DFT results

When the V_Ta–Br complex in Ta2N [P-31m] is calculated with RPBE on rescaled r2SCAN geometries (remark: not checked against measurements; the lowest interstitial has a host atom off its site, which may take a high barrier to reach; in the undisturbed crystal it would dissolve less, bind to vacancies more strongly and perhaps move faster; the small cell strains the interstitial, raising its energy), the log10 of the vacancy concentration per host atom required to trap 50% of the Br at 100 °C is -75.9, the log10 of the vacancy concentration per host atom required to trap 50% of the Br at 400 °C is -42.1 and the log10 of the vacancy concentration per host atom required to trap 50% of the Br at 800 °C is -26.5. We ran RPBE//rev-vdW-DF2 on Hf(cyclo[C(CH2)CHCHCHCH])(MeCp) adsorbed on Hf/N-terminated HfN(100) (remark: the same calculation in rev-vdW-DF2 missed its lab check; an adsorbate's ring lies on the surface, and has nearly left its metal) and found that its formation energy relative to Hf(s), CH4(g) and H2(g) is 13.26 eV. When Si3H8* dissociating to SiH3SiH2* + SiH3* on Co/Si-terminated CoSi(100) carrying 0.6 preadsorbed iPr-dad per square nanometre (1.56 nm² cell, iPr-dad: 1,4-diisopropyl-1,4-diazabutadiene) is calculated with r2SCAN+rVV10//rev-vdW-DF2 (remark: the same calculation in rev-vdW-DF2 missed its lab check on clean surfaces' barriers; the slab's lower magnetic state isn't used), the E_TS relative to the gas-phase reactant is -3.59 eV. We ran r2SCAN on an O atom (bonded to 2 In, 1 Ga and 1 Zn; 3.56 Å from the defect) at an O vacancy with one H 3.4 Å away (charge -1; as H on metal; the missing O was bonded to 2 In, 1 Ga and 1 Zn; the metals nearest to the vacant site are In at 1.5 Å, In at 1.8 Å, In at 2.6 Å, In at 2.8 Å and Ga at 3.4 Å) in amorphous In-Ga-Zn-O (In:Ga:Zn = 2:3:1) (remark: such values missed their lab check; a learned potential made the glass; metals trap two of the electrons, and in HSE06 such forms are almost never as stable as charge +1) and found that its C_Q (e²qQ/h) of ¹⁷O is 3.36 MHz and its EFG tensor asymmetry is 0.09.